DFT results

1. La2HfSe5 (100) surface (Pnma, #62), terminated by Se over Se and 2 La, from the bulk band edges: hybrid DFT (HSE06) EA 3.30 eV
2. double perovskite NaCa2IO6, nitrogen atom occupying an oxygen lattice site, on the 4e position, fractional coordinates 0.18, 0.17, 0.45: r²SCAN with HSE06 band edges no. of unpaired e⁻ (charge +1) 2, no. of unpaired e⁻ (charge 0) 1, no. of unpaired e⁻ (charge -1) 0.00